crystal; space group; case; functional; remark; density of states within about 0.4 eV of the Fermi level [states/eV per atom]
Ti5InBi2; C2/c, No. 15; neutral indium on the bismuth site (InBi), 32-atom cell; r2SCAN; -; 0.926
HfZr2Zn3; P4/mmm, No. 123; neutral zirconium on the hafnium site (ZrHf), 24-atom cell; r2SCAN-L; -; 0.472
hexagonal VB2; -; substitutional nickel on the vanadium site (Ni_{V}), 1 in 8; rMS-RPBEl; -; 0.380
Pt6Ga8Ge; R-3, No. 148; -; r2SCAN; -; 0.205
Ca2Rh3Zn; R-3m, No. 166; neutral vacant rhodium site (VRh), 24-atom cell; HSE06; -; 0.383
KAg2; P63/mmc; -; PBEsol; -; 0.264
MgPt6Ga; P4/mmm; Al substituting for Pt (next to 4 Mg and 8 Pt), 1 in 24; HSE06; -; 0.484
CaZn2Al2; I4/mmm, No. 139; neutral calcium on the aluminum site (CaAl), 25-atom cell; LDA; -; 0.377
ZrAgIn2; P4/mmm, No. 123; -; PBEsol; -; 0.389
Ba3BiO; Pm-3m, No. 221; substitutional germanium on the bismuth site (GeBi), 1 in 8; HISS; doubtful; 0.517
Sc6Ge2PS3; P-1, No. 2; substitutional selenium on the sulfur site (SeS) (site 1 of 2), 1 in 9; PBEsol; -; 0.281
RuPtNiAl3; P4mm, No. 99; substitutional zinc on the platinum site (ZnPt), 1 in 4; PBEsol; -; 0.348